First-principles data

GaInN2 in P3m1, -0.75% uniaxial strain along [1-100] by GGA-PBEsol -> average Poisson strain 0.207 %
VNbTaC2 in R3m, +0.75% uniaxial strain along [0001] by r²SCAN -> average Poisson strain -0.199 %